DFT results

Measurements on Mg2GeO4 (spinel, Fd-3m) find an optical gap of 5.1 eV (film, spectroscopic ellipsometry). We ran DD-r2SCANH with spin-orbit coupling on spinel Mg2GeO4 and found that its calculated bandgap energy is 7.09 eV.
When MgAl2Se4 spinel is calculated with r2SCAN+rVV10, the wavenumber of the lowest optical phonon at the Γ point is 90 cm^-1 and the maximum zone-center phonon frequency with LO-TO splitting is 383 cm^-1.
We ran r2SCAN+rVV10 on Hg3ZrTe2Br6 (No. 164) and found that its net spin moment is 0.00 μ_B/atom.
When TiNbS4 (No. 10) is calculated with r²SCAN, the net spin moment is 0.00 μ_B/atom.